Computed values

We ran r²SCAN on MgIrAuZn (space group Pmmm) and found that its average Bader volume of Mg is 5.0 Å³, its average Bader volume of Ir is 22.0 Å³, its average Bader volume of Au is 21.3 Å³ and its average Bader volume of Zn is 11.7 Å³.
We ran r2SCAN+rVV10 on BaEuZnS3 (space group Cmcm) and found that its DOS at EF is 0.20 per eV per atom.
When MgSi (space group Pnma) is calculated with r²SCAN, the n(Si 3p) per atom summed over filled states is 3.7 and the occupied Si 3p band center relative to the Fermi level is -3.74 eV.
We ran r2SCAN+U on V2O3 (space group P-1) and found that its hole effective mass at 12 degrees from the crystallographic c direction is 3.7 m_e, its hole mass along an axis tilted 27° from [1−1−1] is 6.4 m_e and its hole mass along an axis tilted 25° from [110] is 12 m_e.